r²SCAN predicts that a neutral vacant Cu site (VCu) (next to 8 Cu and 2 Ni) in triclinic LaNiCu₁₁ (P1̄, No. 2) (26-atom cell, from the pure elements) has an E_form of 1.25 eV. HISS gives orthorhombic Fe₂Co₅Ge(100) (Pbam, No. 55) (12.2 Å film) a calculated E_gap of 0.00 eV. PBEsol predicts that tetragonal BaAu₂InSn (I4̄m2, No. 119) (remark: without LO-TO splitting) has a highest-frequency Γ mode without LO–TO splitting of 142 cm^-1. r²SCAN gives a neutral vacant Pd site (VPd) (site 2 of 5) in tetragonal ZrPd₁₄Au (P4/mmm, No. 123) (32-atom cell) a DOS near EF (about ±0.4 eV) of 1.107 states/eV per atom. LDA gives the (11-20) surface of FePd3 (R-3m) (5.4 Å film) (remark: doubtful: it includes the strain energy of another functional's geometry) a surface energy per unit area of 2.35 J/m². TM predicts that cubic LaO(001) (I4̄3m, No. 217) (11.1 Å film) (remark: doubtful: it includes the strain energy of another functional's geometry) has a surface energy per unit area of 0.67 J/m². HSE06 gives hexagonal Ta₂Ni₃Al (P6₃/mmc, No. 194) (remark: doubtful: it includes the strain energy of another functional's geometry) a formation energy of -0.29 eV per atom. HSE06 predicts that Cd incorporated on the In sublattice (CdIn) in orthorhombic AgInHfS₄ (Imma, No. 74) (1 in 4) has an energy of substitution of 1.43 eV.